With r²SCAN, we obtain for tetragonal HfRu₂Zn [P4/mmm] a density of electronic states at εF of 0.84 per eV per atom.